Simulation summary

## (100) BaAu$_2$Ga$_2$ surface (I4/mmm, #139), 9.1 Å slab
DFT (PBEsol) results
work function: 3.62 eV

## (010) Ag$_2$HgGeS$_3$Se surface (Cm, #8), 7.9 Å slab
r2SCAN meta-GGA results
surface energy: 0.30 J/m²

## ZrSnSe$_4$, neutral vacant Se site (site 2 of 3) in a sheet, pure-element reservoirs, 36-atom supercell
HSE06 hybrid DFT results
remark: doubtful: it includes the strain energy of another functional's geometry
formation energy: 2.34 eV

## Cu$_2$TeCl$_6$ (R$\bar{3}$, #148), isolated sheet, 2-layer slab
SevenNet-0+D3(BJ) (machine-learned potential) results
cleavage energy: 0.26 J/m²